Computed values

Adsorbed atomic C on the (111) surface of Al (Fm-3m) (unreconstructed, with the B step (close-packed, with a triangular microfacet), on the vicinal (332) surface with terraces 13.1 Å wide, one C per 8.5 Å of step, with C at the step, bonded to 1 Al of the terrace, 1 Al of the step's edge and 2 Al of the step's foot) was studied in PBEsol, where its z − z(unrelaxed step edge) equals -1.36 Å, its lateral distance from the unrelaxed step edge (positive towards the lower terrace) equals 1.49 Å and its minimum C-Al distance equals 1.97 Å.
Within PBEsol, atomic P_ads on the (110) face of Mo (Im-3m, #229) (P adsorbed at the step of unreconstructed (5 4 -1) (step line along [1-11], 11.5 Å terraces), one per 8.1 Å of step, bonded to 2 Mo of the step foot, 1 Mo of the terrace and 1 Mo of the step edge) is found to have a z − z(unrelaxed step edge) of -0.38 Å, a lateral distance from the unrelaxed step edge (positive towards the lower terrace) of 2.33 Å and a minimum P-Mo distance of 2.46 Å.